{"compound": "baddeleyite-type hafnia", "system": "tin on the hafnium site next to niobium on the hafnium site, charge -2, spin 1/2, about C1 symmetry, nucleus: O with 1 Nb at 2.04 Å and 2 Hf at 2.07 to 2.13 Å, 2.04 Å from the atom with the most spin", "method": "HSE06", "smallest-magnitude principal value of the ¹⁷O hyperfine tensor [MHz]": -4.77, "¹⁷O A-tensor eigenvalue of intermediate magnitude [MHz]": 6.52, "¹⁷O HFC principal value A_ii (greatest in magnitude) [MHz]": 8.23, "core correction A_1c to the ¹⁷O Fermi-contact hyperfine coupling [MHz]": 1.46}
{"compound": "ordered Hf0.5Zr0.5O2", "space_group": "Pc, No. 7", "system": "rhodium on the hafnium site, polar orthorhombic phase, Hf and Zr in alternate (001) planes, charge +1, spin 1, about C1 symmetry, nucleus: O with 1 Rh at 1.96 Å and 2 Zr at 2.06 to 2.21 Å, 1.96 Å from the atom with the most spin", "method": "HSE06", "smallest-magnitude principal value of the ¹⁷O hyperfine tensor [MHz]": -0.32, "¹⁷O A-tensor eigenvalue of intermediate magnitude [MHz]": -2.37, "¹⁷O HFC principal value A_ii (greatest in magnitude) [MHz]": -15.9, "core correction A_1c to the ¹⁷O Fermi-contact hyperfine coupling [MHz]": 2.59}
{"compound": "monoclinic ZrO2", "space_group": "P21/c", "system": "Os on Zr's site, charge +2, spin 1, about C1 symmetry, nucleus: O with 1 Os at 2.02 Å and 3 Zr at 2.24 to 2.39 Å, 2.02 Å from the atom with the most spin", "method": "HSE06", "smallest-magnitude principal value of the ¹⁷O hyperfine tensor [MHz]": -4.34, "¹⁷O A-tensor eigenvalue of intermediate magnitude [MHz]": 5.03, "¹⁷O HFC principal value A_ii (greatest in magnitude) [MHz]": -14.2, "core correction A_1c to the ¹⁷O Fermi-contact hyperfine coupling [MHz]": 5.00}
{"compound": "quartz (silicon dioxide)", "space_group": "P3_221, No. 154", "system": "interstitial sodium atom next to boron on the silicon site, charge -1, spin 1/2, about C1 symmetry, nucleus: O with 2 Si at 1.62 to 1.63 Å, 3.26 Å from the atom with the most spin", "method": "HSE06", "remark": "this charge is never the stable one", "smallest-magnitude principal value of the ¹⁷O hyperfine tensor [MHz]": -17.1, "¹⁷O A-tensor eigenvalue of intermediate magnitude [MHz]": -17.2, "¹⁷O HFC principal value A_ii (greatest in magnitude) [MHz]": -25.2, "core correction A_1c to the ¹⁷O Fermi-contact hyperfine coupling [MHz]": 1.58}
{"compound": "beta-gallium(III) oxide", "system": "lead on the gallium site, charge 0, spin 1/2, on the Ga site with 6 O at a mean 2.00 Å, about Cs symmetry, nucleus: O with 3 Ga at 1.87 to 2.07 Å and 1 Pb at 2.28 Å, 2.28 Å from the atom with the most spin", "method": "HSE06", "remark": "this charge is never the stable one", "smallest-magnitude principal value of the ¹⁷O hyperfine tensor [MHz]": -42.5, "¹⁷O A-tensor eigenvalue of intermediate magnitude [MHz]": -42.5, "¹⁷O HFC principal value A_ii (greatest in magnitude) [MHz]": -85.2, "core correction A_1c to the ¹⁷O Fermi-contact hyperfine coupling [MHz]": 11.4}
{"compound": "rutile GeO2", "space_group": "P42/mnm", "system": "Al on Ge's site next to a vacancy of O, charge 0, spin 1/2, about C2v symmetry, nucleus: O with 3 Ge at 1.88 to 1.91 Å, 3.28 Å from the atom with the most spin, mean of 4 alike", "method": "HSE06", "remark": "this charge is never the stable one", "smallest-magnitude principal value of the ¹⁷O hyperfine tensor [MHz]": -4.76, "¹⁷O A-tensor eigenvalue of intermediate magnitude [MHz]": -4.81, "¹⁷O HFC principal value A_ii (greatest in magnitude) [MHz]": -8.46, "core correction A_1c to the ¹⁷O Fermi-contact hyperfine coupling [MHz]": 0.83}
{"compound": "α-Al2O3", "space_group": "R-3c", "system": "Ga on Al's site next to a vacancy of Al, charge -2, spin 1/2, about C1 symmetry, nucleus: O with 3 Al at 1.86 to 2.00 Å, with the most spin", "method": "HSE06", "smallest-magnitude principal value of the ¹⁷O hyperfine tensor [MHz]": 70.4, "¹⁷O A-tensor eigenvalue of intermediate magnitude [MHz]": 70.5, "¹⁷O HFC principal value A_ii (greatest in magnitude) [MHz]": -299, "core correction A_1c to the ¹⁷O Fermi-contact hyperfine coupling [MHz]": 103}
{"compound": "MgO", "space_group": "Fm-3m", "system": "Ni on Mg's site, charge +1, spin 1/2, about D4h symmetry, nucleus: O with 1 Ni at 1.95 Å and 5 Mg at 2.11 to 2.31 Å, 1.95 Å from the atom with the most spin, mean of 4 alike", "method": "HSE06", "smallest-magnitude principal value of the ¹⁷O hyperfine tensor [MHz]": -2.67, "¹⁷O A-tensor eigenvalue of intermediate magnitude [MHz]": -11.2, "¹⁷O HFC principal value A_ii (greatest in magnitude) [MHz]": -11.3, "core correction A_1c to the ¹⁷O Fermi-contact hyperfine coupling [MHz]": -3.89}
{"compound": "cubic yttria", "system": "nitrogen on the oxygen site next to germanium on the yttrium site, charge +1, spin 1/2, on the Y site with 6 O at a mean 2.28 Å, about C1 symmetry, nucleus: O with 4 Y at 2.25 to 2.32 Å, 3.12 Å from the atom with the most spin", "method": "HSE06", "smallest-magnitude principal value of the ¹⁷O hyperfine tensor [MHz]": 0.00, "¹⁷O A-tensor eigenvalue of intermediate magnitude [MHz]": -0.07, "¹⁷O HFC principal value A_ii (greatest in magnitude) [MHz]": -5.14, "core correction A_1c to the ¹⁷O Fermi-contact hyperfine coupling [MHz]": 1.22}
{"compound": "rutile SnO2", "space_group": "P42/mnm", "system": "Al on Sn's site next to F on O's site, charge +1, spin 1/2, about Cs symmetry, nucleus: O with 1 Al at 1.93 Å and 2 Sn at 2.09 to 2.11 Å, 2.66 Å from the atom with the most spin, mean of 2 alike", "method": "HSE06", "smallest-magnitude principal value of the ¹⁷O hyperfine tensor [MHz]": 0.39, "¹⁷O A-tensor eigenvalue of intermediate magnitude [MHz]": 0.56, "¹⁷O HFC principal value A_ii (greatest in magnitude) [MHz]": -25.4, "core correction A_1c to the ¹⁷O Fermi-contact hyperfine coupling [MHz]": 7.14}
{"compound": "hexagonal lanthana", "space_group": "P-3m1, No. 164", "system": "nitrogen on the oxygen site next to nitrogen on the oxygen site, charge +1, spin 1/2, on the O site with 6 La at a mean 2.73 Å and the O site with 4 La at a mean 2.39 Å, about Cs symmetry, nucleus: O with 4 La at 2.36 to 2.46 Å, 4.8 Å from the atom with the most spin", "method": "HSE06", "remark": "this charge is never the stable one", "smallest-magnitude principal value of the ¹⁷O hyperfine tensor [MHz]": -2.37, "¹⁷O A-tensor eigenvalue of intermediate magnitude [MHz]": -2.42, "¹⁷O HFC principal value A_ii (greatest in magnitude) [MHz]": -4.91, "core correction A_1c to the ¹⁷O Fermi-contact hyperfine coupling [MHz]": 0.61}
{"compound": "ZrSiO4", "space_group": "I41/amd", "system": "F on O's site next to N on O's site, charge -1, spin 1/2, about Cs symmetry, nucleus: O with 1 Si at 1.61 Å and 2 Zr at 2.19 to 2.21 Å, 2.21 Å from the atom with the most spin, mean of 2 alike", "method": "HSE06", "remark": "this charge is never the stable one", "smallest-magnitude principal value of the ¹⁷O hyperfine tensor [MHz]": 2.25, "¹⁷O A-tensor eigenvalue of intermediate magnitude [MHz]": 7.67, "¹⁷O HFC principal value A_ii (greatest in magnitude) [MHz]": 8.10, "core correction A_1c to the ¹⁷O Fermi-contact hyperfine coupling [MHz]": 0.64}
{"compound": "InGaZnO4", "space_group": "P2/m", "system": "Li on Zn's site next to Zn on Ga's site, Ga and Zn ordered in rows, charge -1, spin 1/2, about C1 symmetry, nucleus: O with 2 Ga at 1.85 to 1.90 Å and 1 Zn at 1.99 Å, 2.83 Å from the atom with the most spin", "method": "HSE06", "smallest-magnitude principal value of the ¹⁷O hyperfine tensor [MHz]": 0.37, "¹⁷O A-tensor eigenvalue of intermediate magnitude [MHz]": 0.80, "¹⁷O HFC principal value A_ii (greatest in magnitude) [MHz]": -14.7, "core correction A_1c to the ¹⁷O Fermi-contact hyperfine coupling [MHz]": 3.88}